* Sn<sub>5</sub>TeSe<sub>4</sub> (space group C2/m), conduction-band electrons: r2SCAN with spin–orbit coupling (remark: The undoped crystal's own electrons and holes change the coefficient by 10 μV/K or more up to 10¹⁸ per cm³ at 300 K, up to 10¹⁹ at 600 K and up to 10²⁰ at 900 K, and the second set's often at heavier doping and lower temperature too. Those values hang on the gap, and on giving electrons and holes the same relaxation time. r2SCAN usually makes a gap too narrow. HSE06 gives these bands a gap of 0.14 eV) Seebeck coefficient at 300 K (doping 1e+21 per cm³) -34 μV/K
* CaZnGe (space group P6<sub>3</sub>/mmc), free holes: r2SCAN with spin–orbit coupling (remark: The undoped crystal's own electrons and holes change the coefficient by 10 μV/K or more up to 10²⁰ per cm³ at 300 K, up to 10²⁰ at 600 K and up to 10²⁰ at 900 K, and the second set's often at heavier doping and lower temperature too. Those values, of which some even have their sign reversed, hang on the overlap, and on giving electrons and holes the same relaxation time. r2SCAN can close a real gap. HSE06 gives these bands no gap) Seebeck coefficient at 300 K (doping 1e+20 per cm³) -6 μV/K
* LaNb<sub>7</sub>O<sub>19</sub> (space group P321), conduction-band electrons: r2SCAN with spin–orbit coupling Seebeck coefficient at 300 K (doping 1e+18 per cm³) -648 μV/K, Seebeck coefficient at 300 K (doping 1e+19 per cm³) -450 μV/K, Seebeck coefficient at 300 K (doping 1e+20 per cm³) -251 μV/K, Seebeck coefficient at 300 K (doping 1e+21 per cm³) -47 μV/K
* C<sub>8</sub>H<sub>7</sub>CuO<sub>2</sub>S (space group Pc), free holes: HSE06 with spin–orbit coupling Seebeck coefficient at 300 K (doping 1e+18 per cm³) 490 μV/K, Seebeck coefficient at 300 K (doping 1e+19 per cm³) 291 μV/K, Seebeck coefficient at 300 K (doping 1e+20 per cm³) 98 μV/K
* BaCu<sub>4</sub>As<sub>2</sub> (space group R-3m), conduction-band electrons: r2SCAN with spin–orbit coupling (remark: The undoped crystal's own electrons and holes change the coefficient by 10 μV/K or more up to 10²¹ per cm³ at 300 K, up to 10²¹ at 600 K and up to 10²¹ at 900 K, and the second set's often at heavier doping and lower temperature too. Those values hang on the overlap, and on giving electrons and holes the same relaxation time. r2SCAN can close a real gap) Seebeck coefficient at 300 K (doping 1e+20 per cm³) -5 μV/K
* Bi2TeI (space group R-3m), electrons: r2SCAN with spin–orbit coupling (remark: The undoped crystal's own electrons and holes change the coefficient by 10 μV/K or more up to 10²⁰ per cm³ at 300 K, up to 10²⁰ at 600 K and up to 10²⁰ at 900 K, and the second set's often at heavier doping and lower temperature too. Those values hang on the overlap, and on giving electrons and holes the same relaxation time. r2SCAN can close a real gap. HSE06 gives these bands no gap) Seebeck coefficient at 300 K (doping 1e+18 per cm³) -9 μV/K, Seebeck coefficient at 300 K (doping 1e+21 per cm³) -9 μV/K
* Ba3Sc2TeO9 (space group P63mc), electrons: r2SCAN with spin–orbit coupling Seebeck coefficient at 300 K (doping 1e+21 per cm³) -26 μV/K
* Y<sub>3</sub>Pd<sub>2</sub>Si<sub>3</sub> (space group Cmcm), free holes: r2SCAN with spin–orbit coupling (remark: The undoped crystal's own electrons and holes change the coefficient by 10 μV/K or more up to 10²¹ per cm³ at 300 K, up to 10²¹ at 600 K and up to 10²¹ at 900 K, and the second set's often at heavier doping and lower temperature too. Those values hang on the overlap, and on giving electrons and holes the same relaxation time. HSE06 gives these bands no gap) Seebeck coefficient at 300 K (doping 1e+21 per cm³) 4 μV/K
* SrSnP (space group P4/nmm), free holes: r2SCAN with spin–orbit coupling (remark: The undoped crystal's own electrons and holes change the coefficient by 10 μV/K or more up to 10²¹ per cm³ at 300 K, up to 10²¹ at 600 K and up to 10²¹ at 900 K, and the second set's often at heavier doping and lower temperature too. Those values, of which some even have their sign reversed, hang on the overlap, and on giving electrons and holes the same relaxation time. r2SCAN can close a real gap. HSE06 gives these bands no gap) Seebeck coefficient at 300 K (doping 1e+18 per cm³) -2 μV/K, Seebeck coefficient at 300 K (doping 1e+19 per cm³) -2 μV/K
* BeS (space group P6<sub>3</sub>mc), conduction-band electrons: HSE06 with spin–orbit coupling Seebeck coefficient at 300 K (doping 1e+18 per cm³) -491 μV/K, Seebeck coefficient at 300 K (doping 1e+19 per cm³) -295 μV/K, Seebeck coefficient at 300 K (doping 1e+20 per cm³) -111 μV/K, Seebeck coefficient at 300 K (doping 1e+21 per cm³) -26 μV/K
* BaCa2Te3 (space group P-3m1), holes: r2SCAN with spin–orbit coupling Seebeck coefficient at 300 K (doping 1e+21 per cm³) 21 μV/K
* C4H12CaO10 (space group P-1), holes: HSE06 with spin–orbit coupling (remark: The holes are so heavy that they may hop rather than move in bands, which the calculation assumes) Seebeck coefficient at 300 K (doping 1e+21 per cm³) 110 μV/K
* Sc2Pt3Si2 (space group Pbam), electrons: r2SCAN with spin–orbit coupling (remark: The undoped crystal's own electrons and holes change the coefficient by 10 μV/K or more up to 10²¹ per cm³ at 300 K, up to 10²¹ at 600 K and up to 10²¹ at 900 K, and the second set's often at heavier doping and lower temperature too. Those values, of which some even have their sign reversed, hang on the overlap, and on giving electrons and holes the same relaxation time. HSE06 gives these bands no gap) Seebeck coefficient at 300 K (doping 1e+18 per cm³) 9 μV/K, Seebeck coefficient at 300 K (doping 1e+19 per cm³) 9 μV/K, Seebeck coefficient at 300 K (doping 1e+20 per cm³) 9 μV/K
* CaTa<sub>4</sub>O<sub>11</sub> (space group P6<sub>3</sub>22), conduction-band electrons: r2SCAN with spin–orbit coupling Seebeck coefficient at 300 K (doping 1e+21 per cm³) -94 μV/K
* Sr<sub>2</sub>Te<sub>3</sub>O<sub>8</sub> (space group C2/c), conduction-band electrons: HSE06 with spin–orbit coupling Seebeck coefficient at 300 K (doping 1e+21 per cm³) -67 μV/K
* Cs2Pt3Se4 (space group Fmmm), holes: HSE06 with spin–orbit coupling Seebeck coefficient at 300 K (doping 1e+18 per cm³) 485 μV/K, Seebeck coefficient at 300 K (doping 1e+19 per cm³) 290 μV/K, Seebeck coefficient at 300 K (doping 1e+20 per cm³) 121 μV/K, Seebeck coefficient at 300 K (doping 1e+21 per cm³) 59 μV/K
* BaYAuTeSe<sub>2</sub> (space group Cmcm), free holes: HSE06 with spin–orbit coupling Seebeck coefficient at 300 K (doping 1e+21 per cm³) 27 μV/K
* CsS3 (space group P-1), holes: HSE06 with spin–orbit coupling Seebeck coefficient at 300 K (doping 1e+21 per cm³) 48 μV/K
* Sr<sub>2</sub>OI<sub>2</sub> (space group Ibam), free holes: HSE06 with spin–orbit coupling Seebeck coefficient at 300 K (doping 1e+18 per cm³) 492 μV/K, Seebeck coefficient at 300 K (doping 1e+19 per cm³) 299 μV/K, Seebeck coefficient at 300 K (doping 1e+20 per cm³) 143 μV/K, Seebeck coefficient at 300 K (doping 1e+21 per cm³) 78 μV/K
* SrAgBi (space group P6<sub>3</sub>/mmc), free holes: r2SCAN with spin–orbit coupling (remark: The undoped crystal's own electrons and holes change the coefficient by 10 μV/K or more up to 10¹⁹ per cm³ at 300 K, up to 10²⁰ at 600 K and up to 10²⁰ at 900 K, and the second set's often at heavier doping and lower temperature too. Those values, of which some even have their sign reversed, hang on the overlap, and on giving electrons and holes the same relaxation time. r2SCAN can close a real gap) Seebeck coefficient at 300 K (doping 1e+19 per cm³) -31 μV/K
* CsGa<sub>7</sub> (space group R-3m), free holes: HSE06 with spin–orbit coupling Seebeck coefficient at 300 K (doping 1e+18 per cm³) -35 μV/K, Seebeck coefficient at 300 K (doping 1e+19 per cm³) -35 μV/K, Seebeck coefficient at 300 K (doping 1e+21 per cm³) 1 μV/K
* BiSb<sub>3</sub>Te<sub>6</sub> (space group R-3m), free holes: HSE06 with spin–orbit coupling Seebeck coefficient at 300 K (doping 1e+21 per cm³) 28 μV/K
* CuInS<sub>2</sub> (space group R3m), free holes: HSE06 with spin–orbit coupling Seebeck coefficient at 300 K (doping 1e+18 per cm³) -32 μV/K, Seebeck coefficient at 300 K (doping 1e+19 per cm³) 98 μV/K, Seebeck coefficient at 300 K (doping 1e+20 per cm³) 150 μV/K, Seebeck coefficient at 300 K (doping 1e+21 per cm³) 49 μV/K
* tetragonal ZnIr2B2 (space group I4/mmm, tetragonal), mobile electrons: HSE06 with spin–orbit coupling Seebeck coefficient at 300 K (doping 1e+18 per cm³) 17 μV/K, Seebeck coefficient at 300 K (doping 1e+19 per cm³) 16 μV/K, Seebeck coefficient at 300 K (doping 1e+20 per cm³) 14 μV/K, Seebeck coefficient at 300 K (doping 1e+21 per cm³) -22 μV/K
* γ-In<sub>2</sub>Se<sub>3</sub>, free holes: HSE06 with spin–orbit coupling Seebeck coefficient at 300 K (doping 1e+18 per cm³) 541 μV/K, Seebeck coefficient at 300 K (doping 1e+19 per cm³) 347 μV/K, Seebeck coefficient at 300 K (doping 1e+20 per cm³) 177 μV/K, Seebeck coefficient at 300 K (doping 1e+21 per cm³) 60 μV/K
* orthorhombic CaBr<sub>2</sub>, conduction-band electrons: HSE06 with spin–orbit coupling Seebeck coefficient at 300 K (doping 1e+18 per cm³) -485 μV/K, Seebeck coefficient at 300 K (doping 1e+19 per cm³) -291 μV/K, Seebeck coefficient at 300 K (doping 1e+20 per cm³) -123 μV/K, Seebeck coefficient at 300 K (doping 1e+21 per cm³) -52 μV/K
* AgIn<sub>3</sub>As<sub>2</sub>S<sub>2</sub> (space group P-4m2), free holes: HSE06 with spin–orbit coupling Seebeck coefficient at 300 K (doping 1e+18 per cm³) 460 μV/K, Seebeck coefficient at 300 K (doping 1e+19 per cm³) 280 μV/K, Seebeck coefficient at 300 K (doping 1e+20 per cm³) 139 μV/K, Seebeck coefficient at 300 K (doping 1e+21 per cm³) 47 μV/K
* Bi<sub>2</sub>SiO<sub>5</sub> (space group C2/c), free holes: r2SCAN with spin–orbit coupling (remark: The holes are so heavy that they may hop rather than move in bands, which the calculation assumes) Seebeck coefficient at 300 K (doping 1e+21 per cm³) 163 μV/K
* post-perovskite CaSnO<sub>3</sub>, free holes: HSE06 with spin–orbit coupling Seebeck coefficient at 300 K (doping 1e+18 per cm³) 763 μV/K, Seebeck coefficient at 300 K (doping 1e+19 per cm³) 565 μV/K, Seebeck coefficient at 300 K (doping 1e+20 per cm³) 369 μV/K, Seebeck coefficient at 300 K (doping 1e+21 per cm³) 187 μV/K
* grumiplucite (Bi<sub>2</sub>HgS<sub>4</sub>) (space group C2/m), conduction-band electrons: HSE06 with spin–orbit coupling Seebeck coefficient at 300 K (doping 1e+21 per cm³) -1 μV/K
* Ni2Sc2O7 (space group Fd-3m), holes: HSE06 with spin–orbit coupling Seebeck coefficient at 300 K (doping 1e+18 per cm³) 690 μV/K, Seebeck coefficient at 300 K (doping 1e+19 per cm³) 493 μV/K, Seebeck coefficient at 300 K (doping 1e+20 per cm³) 302 μV/K, Seebeck coefficient at 300 K (doping 1e+21 per cm³) 135 μV/K
* CaCuTeF (space group P4/nmm), electrons: HSE06 with spin–orbit coupling Seebeck coefficient at 300 K (doping 1e+18 per cm³) -610 μV/K, Seebeck coefficient at 300 K (doping 1e+19 per cm³) -413 μV/K, Seebeck coefficient at 300 K (doping 1e+20 per cm³) -223 μV/K, Seebeck coefficient at 300 K (doping 1e+21 per cm³) -89 μV/K